| Formula | Space group | System | Functional | Remark | Result |
|---|---|---|---|---|---|
| Co3 Fe2 Ge1 | P3̄m1, #164 | - | DFT-r2SCAN | - | lowest optical phonon at the zone centre (negative if imaginary) 182.2 cm⁻¹ |
| Mo1 Pd1 Ta2 | P4/mmm, #123 | - | DFT-PBEsol | without LO-TO splitting | top optical phonon 239 cm-1 |
| Ba4 Pd1 Pt1 | C2/m, #12 | - | DFT-PBEsol | - | energy of formation -0.50 eV/atom |
| Rh2 Ta1 | Cmmm, #65 | +1.6% biaxial strain in the (001) plane, other dimensions held | DFT-r2SCAN | - | mean distance to the nearest neighbour 2.708 Å; shortest distance from Ta to its first shell of neighbours 2.668 Å; longest distance from Ta to its first shell of neighbours 3.081 Å |